Within r2SCAN+rVV10, a single adatom of W on Al(111) with one quarter of its top-layer sites taken by In (remark: not checked against measurements; a lower route may have been missed; the adatom is metastable, as it's lower once it enters or rearranges the surface; functionals disagree on its spin; the added element's arrangement is assumed) is found to have an E$_{a}$ (exchange mechanism, adatom with surface atom) of 0.717 eV.
Within GGA-PBEsol, a single adatom of Co on Mo(110) with one quarter of its top-layer sites taken by Mn (remark: not checked against measurements; the added element's arrangement is assumed) is found to have an E$_{a}$ (exchange mechanism, adatom with surface atom) of 0.934 eV.